{"formula": "(001)-oriented Ba2CuO3 surface", "sg": "Immm", "case": "19.4 Å slab", "xc": "MACE-MPA-0 (machine-learned potential)", "γ_surf [J/m^2]": 0.4}
{"formula": "(11-20)-oriented CoCuAl surface", "sg": "P3m1", "case": "5.3 Å slab", "xc": "DFT (PBE)", "γ_surf [J/m^2]": 1.5}